Nb5C4N (I4/m); DFT (r2SCAN); net spin moment: 0.00 Bohr magnetons per atom
2H-SiC, Ir_Si; r²SCAN, against HSE06's band edges; defect donor level below the conduction band edge: 1.28 eV; acceptor level above the VBM: 2.45 eV; energy separation between the deepest defect level and the nearest band edge: 1.28 eV